Computed values

DFT (PBEsol) run on ordered Ba₀.₅Sr₀.₅Cl₂ (R3̄m), (112̄0) surface, 10.0 Å thick layer finished: ionization potential = 6.22 eV
r2SCAN meta-GGA run on CuSbSe (Pnma), (0 1 0) surface, 6.1 Å thick layer finished: ionization potential = 4.94 eV
HSE03 run on NaAsS2 (C2/c), (100) surface, 13.2 Å film finished: ionization potential = 5.34 eV
r2SCAN meta-GGA run on Cs₂Se, film with its surfaces parallel to the (010) planes, with a thickness of about 10 Å finished: ionization potential = 2.57 eV
SCAN+rVV10 run on Na₂CrF₄ (P2₁/c), (0 1 0) surface, 14.0 Å thick layer finished: ionization potential = 2.85 eV
r2SCAN meta-GGA run on K2CdGeSe4 (I-4), (100) surface, 11.3 Å film finished: ionization potential = 5.63 eV
r2SCAN+D3(BJ) run on ordered Cd₀.₈Hg₀.₂Se₀.₄Te₀.₆ (R3m), (0 1 0) surface, 6.7 Å thick layer finished: ionization potential = 5.53 eV
DFT (PBEsol) run on ZnAs₂ (P4₃2₁2), (0 0 1) surface, 9.7 Å thick layer finished: ionization potential = 4.71 eV
HSE06 hybrid DFT run on RbCl₃ (P1̄), (1 0 0) surface, 11.0 Å thick layer finished: ionization potential = 7.75 eV
HSEsol run on MgGa₂GeO₆ (C2/c), (0 1 0) surface, 10.4 Å thick layer finished: ionization potential = 8.72 eV
HSE06 hybrid DFT run on Sr₂CuCrO₃S (P4/nmm), (1 0 0) surface, 9.7 Å thick layer finished: ionization potential = 3.85 eV
DFT (PBEsol) run on ordered CuIn₀.₅Al₀.₅SSe (C2), (1 0 0) surface, 13.8 Å thick layer finished: ionization potential = 4.90 eV
r2SCAN+SOC run on SrTe2 (I4/mcm), (100) surface, 13.8 Å film finished: ionization potential = 4.74 eV
PBEsol+D3(BJ) run on KTlO (C2/m), (0 1 0) surface, 3.6 Å thick layer finished: ionization potential = 3.83 eV
DFT (PBEsol) run on ordered Ga₀.₂Al₀.₈P₀.₄As₀.₆ (R3m), (112̄0) surface, 7.9 Å thick layer finished: ionization potential = 5.44 eV
DFT (PBEsol) run on HgAlSCl (P3m1), (112̄0) surface, 9.1 Å thick layer finished: ionization potential = 5.14 eV
TPSS run on TeSe₂ (R3̄m), nanosheet, 1-layer finished: ionization potential = 5.56 eV
HSE06 hybrid DFT run on K₂MgH₄ (I4/mmm), (0 0 1) surface, 13.4 Å thick layer finished: ionization potential = 4.22 eV
DFT-LDA run on MnPt3O8 (R-3m), sheet, 2 layers (remark: not the ground state) finished: ionization potential = 7.08 eV
HSE06 hybrid DFT run on Li₂ZrO₃ (Cmmm), (1 0 0) surface, 4.2 Å thick layer finished: ionization potential = 6.77 eV
TASK run on Bi2Sb2S3Te3 (Pm), sheet, 2 layers (remark: doubtful) finished: ionization potential = 5.27 eV
optB88-vdW run on Cs2PoAt6 (Fm-3m), (111) surface, 20.7 Å film finished: ionization potential = 5.56 eV
rVV10 run on Ag₂CdP₂S₆ (C2/c), nanosheet, 1-layer finished: ionization potential = 6.23 eV
HISS run on PdSnSe₄ (C2/m), nanosheet, N = 4 layers finished: ionization potential = 5.93 eV